Calculated properties

hybrid DFT (HSE06) predicts that the F-Sc pair (FO–ScHf) in HfO2 [Pca21] (charge -1, spin 1/2, on the O site with 3 Hf at a mean 2.10 Å, about C1 symmetry, nucleus: F with 1 Sc at 2.14 Å and 2 Hf at 2.18 to 2.32 Å, part of the defect, 2.32 Å from the atom with the most spin) (remark: this charge is never the stable one; the electron may be partly the host's own) has a net spin on the atom (in its Voronoi cell) of 0.077 electrons, a net s spin on the atom (in its PAW sphere) of 0.003 electrons and a net p spin on the atom (in its PAW sphere) of 0.012 electrons.